When Ta2MnPd9 in I4/mmm (I4/mmm order with 67% unlike pairs) is calculated with r²SCAN (remark: not the ground state), the E_form is -0.46 eV atom⁻¹. When F in No. 87 is calculated with TASK, the calculated minimum direct energy gap is 4.165 eV.